Simulation summary

one hydrogen atom incorporated substitutionally on the silicon sublattice of TiSi$_2$ (C54 phase) 0.5 Å below the Si/Ti-terminated (131) surface, axes a < b < c, H sits at the side of the vacancy, whose formation is included | r²SCAN+rVV10 on rescaled rev-vdW-DF2 geometries (remark: the same calculation in rev-vdW-DF2 missed its lab check on pure metals) | substitutional energy of H in place of Si (H from ½ H$_2$ gas, Si to bulk Si) 1.23 eV | energy of segregation from the corresponding site 4.6 Å deep to this site (negative if favorable) -0.95 eV
Nd-doped polar orthorhombic HfO$_2$ (Pca2₁) with Nd on 6.25% of cation sites and charge-compensating vacancies on 1.56% of O sites, -2% biaxially strained (111) film, disorder represented by a single Hf$_{30}$Nd$_2$O$_{63}$ SQS, concerted polarization flip via Pbcm as the oxygens pass between cations from one side of their plane to the other | HSE06 on r²SCAN+rVV10 geometries (remark: not checked against measurements) | polarization switching barrier 169.8 meV per formula unit
Sn on Nb's site in amorphous Ni60Nb40, mean over sites | r²SCAN (remark: not checked against measurements; a learned potential made the glass; only 2 sites gave a value; sites were chosen for an easy hop of the host's atom) | barrier to jump into a neighbouring Nb vacancy 0.46 eV
AlN(0001) with 3/4 ML of F (1 ML = one per top-layer Al atom), surface Al atom (bonded to 3 N, and to C of the adsorbate; 1.8 Å below the adsorbate-free surface's top heavy atom) beside reacted ZnEt2 (split into C2H5Zn (on F) and C2H5 (on Al)), θ = 1.00 nm⁻² | PBEsol ΔSCF on r²SCAN+rVV10 geometries (remark: its lab check passed, but had no case like this; the slab has an unscreened polarization field; the slab's own field lowers the top's lines by roughly 0.55 eV against the substrate's; its calibration, in a metal, may not carry over; other products may be lower) | binding energy E$_b$ of the aluminum 2p3/2 level with respect to the vacuum level of the surface without adsorbates (calibrated to one measured line) 80.30 eV
wurtzite ZnO (P63mc), Al on Zn's site next to Sn on Zn's site, charge +1, Cs symmetry, local vibrational mode: the 7th highest of 7, in a phonon gap | r²SCAN (remark: its lab check passed, but had no case like this; the structure may be metastable in r2SCAN) | harmonic vibrational wavenumber 309 cm^-1 | harmonic wavenumber after ¹⁶O → ¹⁸O isotopic substitution of one oxygen atom 1.79 Å from the defect's aluminum 305 cm^-1
non-crystalline In-Zn oxide of metal composition In:Zn = 2:1, O atom (bonded to 2 In and 2 Zn; 3.41 Å from the defect) at interstitial H (charge -1; as a hydroxyl; nearest metals Zn at 2.2 Å, In at 2.3 Å, In at 2.4 Å, In at 2.6 Å and Zn at 2.7 Å) | HSE06 on r²SCAN geometries (remark: such values missed their lab check; a learned potential made the glass; it may ionize in a larger cell; metals trap two of the electrons, and in HSE06 such forms are almost never as stable as charge +1; includes a lasting rearrangement of the glass) | oxygen-17 quadrupolar coupling C_Q -1.96 MHz
the aqueous cleavage of the Sn-O bond of SnF3-OSi(OH)3 (a cluster model of a silicate of Sn) by water, 3 further explicit waters, in pure water, hydrolysis | ωB97M-V/SMD//B3LYP-D4 (remark: this method missed its lab check; the metal has fewer neighbors than in many solids, so may react far more easily than its film; the metal may hold too few waters; ωB97M-V's barriers on metals are below measured ones; forms with a further bridge, which can be much lower, were left out) | Gibbs free energy barrier at 25 °C (largest rise from the reactants or any preceding minimum) 61.3 kJ/mol | log10 of the pseudo-first-order Eyring rate constant per bond in s⁻¹ at 25 °C in pure water 2.1
first transition state in aqueous cleavage of the Si-C bond of Si(CH$_3$)(OH)$_2$-CH$_3$ (cluster model of a low-k organosilicate) by OH⁻, 3 further explicit waters, etchant at 1 mol/L, associative path; at this point: Si-O forms | ωB97M-V/SMD//B3LYP-D4 | WBI(Si–C_leaving) 0.79 | intrinsic atomic orbital partial charge on the central silicon atom 1.69 e | IAO-derived partial atomic charge on the C being displaced -0.92 e | Wiberg index of the developing Si···O bond 0.19
amorphous In-Ga oxide (In:Ga = 1:5), O atom (bonded to 3 Ga; 3.88 Å from the defect) at an O vacancy holding one H (charge +1; as H on metal; the missing O was bonded to 4 Ga; nearest metals Ga at 1.9 Å, Ga at 2.2 Å, Ga at 2.3 Å, Ga at 2.5 Å and Ga at 3.3 Å) | r²SCAN (remark: not checked against measurements; a learned potential made the glass; without the cell's charged background, about 0.2 eV higher per unit of positive charge; with the core hole its sign may differ) | initial-state contribution to the O 1s binding energy shift from the average over O atoms in the defect-free film 0.81 eV | change in the atom's initial-state O 1s binding energy on introducing the defect -0.05 eV
m-hafnium(IV) oxide, O-site N complexed with Hf-site Y, charge -1, spin 1/2, on the O site with 4 Hf at a mean 2.20 Å, about C1 symmetry, nucleus: O with 4 Hf at 2.12 to 2.30 Å, 2.6 Å from the atom with the most spin | HSE06 (remark: this charge is never the stable one) | isotropic hyperfine parameter a for ¹⁷O -13.0 MHz | anisotropic ¹⁷O hyperfine coupling constant b (A∥ = a + 2b) -5.24 MHz | ¹⁷O NQCC -0.76 MHz | quadrupole asymmetry parameter 0.83 | spin-up minus spin-down electron count in the atom's Voronoi cell 0.029 electrons | s-orbital spin population in the atom's PAW sphere 0.002 electrons
monoclinic zirconium(IV) oxide (P2$_1$/c, No. 14), Zr-site Au, spin magnetic moments of 1 and 0 μB in charge states -2 and -3, respectively, metastable in charge state -2 | HISS (remark: it has rearranged away from the named sites; such values missed their lab check) | E(q = -2, R$_{eq}$ of q = -3) − E(q = -2, R$_{eq}$ of q = -2) 1.89 eV | E(q = -3, R$_{eq}$ of q = -2) − E(q = -3, R$_{eq}$ of q = -3) 1.75 eV
hafnium metal (P6$_3$/mmc, No. 194), Cd at a substitutional site | RPBE on r²SCAN geometries (remark: not checked against measurements) | heat of solution of Cd from bulk cadmium 0.18 eV